We ran r2SCAN+rVV10 on SrTe5Th2 (P21/c) (temperature: 300) and found that its c-axis phonon thermal conductivity κph at T = 300 K (Boltzmann transport equation, r²SCAN meta-GGA) is 0.77 W/m-K.

When Pb3SnTe4 (Cmmm) (temperature: 300) is calculated with r2SCAN+rVV10, the c-axis phonon thermal conductivity κph at T = 300 K (Boltzmann transport equation, r²SCAN meta-GGA) is 1.12 W/m-K.

We ran r2SCAN on CdMg2Te5Zn2 (C2) (temperature: 300) and found that its c-axis phonon thermal conductivity κph at T = 300 K (Boltzmann transport equation, r²SCAN meta-GGA) is 6.61 W/m-K and its r2SCAN isotope effect P = (κ_pure − κ_nat)/κ_nat on the lattice thermal conductivity at 300 K is 2.11 %.

We ran r2SCAN on BeCd3S4 (Pmn21) (temperature: 300) and found that its c-axis phonon thermal conductivity κph at T = 300 K (Boltzmann transport equation, r²SCAN meta-GGA) is 6.22 W/m-K.

When NbO4Ta (I41md) (temperature: 300, grain: 20) is calculated with r2SCAN, the c-axis phonon thermal conductivity κph at T = 300 K (Boltzmann transport equation, r²SCAN meta-GGA) is 3.03 W/m-K.

We ran r2SCAN+rVV10 on BeTe4Zn3 (I-42m) (temperature: 300, grain: 20) and found that its c-axis phonon thermal conductivity κph at T = 300 K (Boltzmann transport equation, r²SCAN meta-GGA) is 15.14 W/m-K.

We ran r2SCAN on Al2GeSe (Pna21) (temperature: 300) and found that its c-axis phonon thermal conductivity κph at T = 300 K (Boltzmann transport equation, r²SCAN meta-GGA) is 18.97 W/m-K.

We ran r2SCAN on InS3Y (Pnma) (temperature: 300) and found that its c-axis phonon thermal conductivity κph at T = 300 K (Boltzmann transport equation, r²SCAN meta-GGA) is 1.15 W/m-K.

We ran r2SCAN on Mg3ZnSe4 (Pmn21) (temperature: 300) and found that its c-axis phonon thermal conductivity κph at T = 300 K (Boltzmann transport equation, r²SCAN meta-GGA) is 12.51 W/m-K.

We ran r2SCAN+rVV10 on BeTe2Zn (I-42d) (temperature: 300) and found that its c-axis phonon thermal conductivity κph at T = 300 K (Boltzmann transport equation, r²SCAN meta-GGA) is 15.88 W/m-K.

When MgCdSeS (Pca21) (temperature: 300) is calculated with r2SCAN, the c-axis phonon thermal conductivity κph at T = 300 K (Boltzmann transport equation, r²SCAN meta-GGA) is 5.90 W/m-K.

When SSe3Zn4 (I-42m) (temperature: 300) is calculated with r2SCAN+rVV10, the c-axis phonon thermal conductivity κph at T = 300 K (Boltzmann transport equation, r²SCAN meta-GGA) is 17.55 W/m-K.

We ran r2SCAN on Mg2Ge3O8 (P63mc) (temperature: 300) and found that its c-axis phonon thermal conductivity κph at T = 300 K (Boltzmann transport equation, r²SCAN meta-GGA) is 9.37 W/m-K.

When MoN2Y (P-1) (temperature: 300) is calculated with r2SCAN, the c-axis phonon thermal conductivity κph at T = 300 K (Boltzmann transport equation, r²SCAN meta-GGA) is 16.63 W/m-K.

We ran r2SCAN on AgCuZnSiTe4 (I-4) (temperature: 300) and found that its c-axis phonon thermal conductivity κph at T = 300 K (Boltzmann transport equation, r²SCAN meta-GGA) is 2.98 W/m-K.

When F2NaO2V (P2/c) (temperature: 300) is calculated with r2SCAN, the c-axis phonon thermal conductivity κph at T = 300 K (Boltzmann transport equation, r²SCAN meta-GGA) is 2.77 W/m-K and the r2SCAN isotope effect P = (κ_pure − κ_nat)/κ_nat on the lattice thermal conductivity at 300 K is 0.11 %.